With r2SCAN, we obtain for Be2C [Fm-3m] a calculated band-gap energy of 1.53 eV.
Calculations on Li2Ir2Zn3Ga [Pn-3m] with r2SCAN yield a calculated band-gap energy of 0.00 eV.
Calculations on MnU4N8 [I4/mmm] with HSE06 yield a calculated band-gap energy of 0.23 eV.
Calculations on LiCa2ICl4 [P-1] with r2SCAN yield a calculated band-gap energy of 5.40 eV.